- SnIn2Ni3 (space group P6/mmm): r²SCAN average QTAIM charge of Ni -0.36 e, average QTAIM charge of In 0.33 e, average QTAIM charge of Sn 0.42 e
- Mg2GeBi (space group R3m): r2SCAN+rVV10 average QTAIM charge of Mg 1.55 e, average QTAIM charge of Ge -1.89 e, average QTAIM charge of Bi -1.21 e
- Ga5PdSc3 (space group P-62m): r²SCAN average QTAIM charge of Sc 1.52 e, average QTAIM charge of Pd -1.28 e, average QTAIM charge of Ga -0.65 e
- C11H11AgN2O3S (space group P-1): r2SCAN+rVV10 average QTAIM charge of Ag 0.64 e, average QTAIM charge of C 0.16 e, average QTAIM charge of O -1.41 e, average QTAIM charge of N -1.29 e, average QTAIM charge of H 0.09 e, average QTAIM charge of S 3.39 e
- Ni5InSb (space group P4/mmm): r²SCAN average QTAIM charge of Ni -0.14 e, average QTAIM charge of In 0.53 e, average QTAIM charge of Sb 0.19 e
- Ga4InPd3La2 (space group P-4m2): r²SCAN average QTAIM charge of La 1.58 e, average QTAIM charge of Pd -1.02 e, average QTAIM charge of In -0.02 e, average QTAIM charge of Ga -0.02 e
- PbC12N4H10Br2 (space group P-1): r2SCAN+rVV10 average QTAIM charge of Pb 1.23 e, average QTAIM charge of C 0.28 e, average QTAIM charge of N -1.07 e, average QTAIM charge of H 0.09 e, average QTAIM charge of Br -0.64 e
- UBe2CsCl8 (space group R-3): r2SCAN+U average QTAIM charge of Cs 0.90 e, average QTAIM charge of Be 1.73 e, average QTAIM charge of U 2.18 e, average QTAIM charge of Cl -0.82 e
- La2Y2Co (space group C2/m): r²SCAN average QTAIM charge of La 0.55 e, average QTAIM charge of Y 0.54 e, average QTAIM charge of Co -2.18 e
- RhPbCsCl6 (space group P312): r2SCAN+rVV10 average QTAIM charge of Cs 0.90 e, average QTAIM charge of Pb 1.33 e, average QTAIM charge of Rh 1.05 e, average QTAIM charge of Cl -0.55 e
- InIrTb (space group P-62m): r²SCAN average QTAIM charge of Tb 1.58 e, average QTAIM charge of Ir -1.77 e, average QTAIM charge of In 0.19 e
- LaBaGe2 (space group Cmcm): r²SCAN average QTAIM charge of Ba 1.06 e, average QTAIM charge of La 1.14 e, average QTAIM charge of Ge -1.10 e
- MnBi2F11 (space group C2/c): r2SCAN+U average QTAIM charge of Bi 2.50 e, average QTAIM charge of Mn 2.28 e, average QTAIM charge of F -0.66 e
- Ir2MnTi (space group Fm-3m): r²SCAN average QTAIM charge of Ti 1.62 e, average QTAIM charge of Mn 0.90 e, average QTAIM charge of Ir -1.26 e
- In2ScLa3 (space group Cmmm): r²SCAN average QTAIM charge of La 0.92 e, average QTAIM charge of Sc 0.62 e, average QTAIM charge of In -1.69 e
- Sn2Ni2NbMg (space group R3m): r²SCAN average QTAIM charge of Mg 1.59 e, average QTAIM charge of Nb 1.16 e, average QTAIM charge of Ni -1.08 e, average QTAIM charge of Sn -0.30 e
- OsCdBr6 (space group C2/m): r2SCAN+rVV10 average QTAIM charge of Cd 1.04 e, average QTAIM charge of Os 1.13 e, average QTAIM charge of Br -0.36 e
- AgCu7F12 (space group R-3): r2SCAN+U average QTAIM charge of Ag 0.80 e, average QTAIM charge of Cu 1.17 e, average QTAIM charge of F -0.75 e
- C34H42Si4 (space group P-1): r2SCAN+rVV10 average QTAIM charge of Si 2.96 e, average QTAIM charge of C -0.39 e, average QTAIM charge of H 0.03 e
- Ti3GaAl2 (space group Cmmm): r²SCAN average QTAIM charge of Ti 0.83 e, average QTAIM charge of Ga -1.22 e, average QTAIM charge of Al -0.63 e
- Pt3Pd2Ni3 (space group Pmmm): r²SCAN average QTAIM charge of Ni 0.40 e, average QTAIM charge of Pd -0.06 e, average QTAIM charge of Pt -0.36 e
- Nb4Na2O11 (space group Cc): r²SCAN average QTAIM charge of Na 0.91 e, average QTAIM charge of Nb 2.90 e, average QTAIM charge of O -1.22 e
- Pd2RhY6 (space group P2_1/c): r²SCAN average QTAIM charge of Y 1.23 e, average QTAIM charge of Rh -2.41 e, average QTAIM charge of Pd -2.48 e
- Ba2CeAg2S5 (space group C2/m): r2SCAN+rVV10 average QTAIM charge of Ag 0.34 e, average QTAIM charge of Ba 1.48 e, average QTAIM charge of Ce 1.93 e, average QTAIM charge of S -1.11 e
- Cr3Al2CuSe8 (space group R3m): r²SCAN average QTAIM charge of Cu 0.47 e, average QTAIM charge of Al 2.22 e, average QTAIM charge of Cr 1.27 e, average QTAIM charge of Se -1.09 e
- UHSBr (space group R3m): r2SCAN+rVV10 average QTAIM charge of U 2.07 e, average QTAIM charge of H -0.53 e, average QTAIM charge of S -0.98 e, average QTAIM charge of Br -0.56 e
- Pd3HfSr2Sb4 (space group P-4m2): r²SCAN average QTAIM charge of Sr 1.44 e, average QTAIM charge of Hf 1.45 e, average QTAIM charge of Pd -0.75 e, average QTAIM charge of Sb -0.52 e
- SrCaAgSb (space group F-43m): r2SCAN+rVV10 average QTAIM charge of Sr 1.34 e, average QTAIM charge of Ca 1.38 e, average QTAIM charge of Ag -0.99 e, average QTAIM charge of Sb -1.74 e
- La2GaSi (space group Amm2): r²SCAN average QTAIM charge of La 1.24 e, average QTAIM charge of Ga -1.05 e, average QTAIM charge of Si -1.44 e
- SnCoTi (space group Pnma): r²SCAN average QTAIM charge of Ti 1.26 e, average QTAIM charge of Co -0.62 e, average QTAIM charge of Sn -0.64 e
- Y2InB2 (space group Cmmm): r²SCAN average QTAIM charge of Y 1.52 e, average QTAIM charge of In -1.05 e, average QTAIM charge of B -1.00 e
- Mo3P4O16 (space group P2_1/c): r2SCAN+U average QTAIM charge of Mo 2.50 e, average QTAIM charge of P 3.91 e, average QTAIM charge of O -1.45 e